Calculated properties

r2SCAN run on ZrTiSi₂ (space group Pmn2₁, No. 31) finished: formation energy per atom = -0.87 eV/atom
r2SCAN run on Cu₂GeTeS₂ (space group Cc, No. 9) finished: formation energy per atom = -0.31 eV/atom
r2SCAN run on Zr₁₅PdSi₁₆ (space group C2, No. 5) finished: formation energy per atom = -0.90 eV/atom
r2SCAN run on Ni4Au2Si7 (space group C2/m) finished: formation energy per atom = -0.33 eV/atom
HSE06 run on Pb7Ti8GeO32 (space group Fmm2) finished: formation energy per atom = -1.95 eV/atom
r2SCAN run on LaRuGeH (space group P4/nmm, No. 129) finished: formation energy per atom = -0.76 eV/atom
r2SCAN run on Rb₆OBr₄ (space group R3̄c, No. 167) finished: formation energy per atom = -1.76 eV/atom
r2SCAN run on Pt₃Sn₂Sb (space group Cmcm, No. 63) finished: formation energy per atom = -0.55 eV/atom
r2SCAN run on V₄W₃ (space group I4/mmm, No. 139) finished: formation energy per atom = -0.06 eV/atom
r2SCAN run on V₄Ga₂CN (space group P3̄m1, No. 164) finished: formation energy per atom = -0.72 eV/atom
r2SCAN run on scheelite scandium orthovanadate finished: formation energy per atom = -3.11 eV/atom
r2SCAN+rVV10 run on Bi4Se5S (space group C2/m) finished: formation energy per atom = -0.35 eV/atom
r2SCAN run on BaSrTa2O6 (space group Fm-3m) finished: formation energy per atom = -3.13 eV/atom
HSE06+D3 run on Ag2CdGeSe3S (space group Cm) finished: formation energy per atom = -0.35 eV/atom
r2SCAN run on ZrRh (space group Cmcm, No. 63) finished: formation energy per atom = -0.87 eV/atom
r2SCAN+rVV10 run on Zr₄SiC₂ (space group Cmcm, No. 63) finished: formation energy per atom = -0.91 eV/atom
r2SCAN run on UZr4N5 (space group I4/m) finished: formation energy per atom = -1.86 eV/atom
r2SCAN run on Nd₃Ni₂Sn₇ (space group Cmmm, No. 65) finished: formation energy per atom = -0.61 eV/atom
r2SCAN run on La₂Th₂Ir₆O₁₉ (space group C2, No. 5) finished: formation energy per atom = -2.01 eV/atom
r2SCAN run on NbNiOs (space group P6₃/mmc, No. 194) finished: formation energy per atom = -0.30 eV/atom
r2SCAN run on Sr₁₆Sc₃₁SbO₆₄ (space group Cm, No. 8) finished: formation energy per atom = -3.55 eV/atom
r2SCAN+rVV10 run on RhAsPo (space group P2₁3, No. 198) finished: formation energy per atom = -0.40 eV/atom
r2SCAN+rVV10 run on tristrontium aluminate (Sr₃Al₂O₆) (space group R3̄, No. 148) finished: formation energy per atom = -3.23 eV/atom; vs lab value: Sr3Al2O6 (Pa-3): formation enthalpy -844.79 kcal/mol, or -3.3303 eV/atom (298 K)
r2SCAN run on BiSc₃S₆ (space group Pnma, No. 62) finished: formation energy per atom = -1.72 eV/atom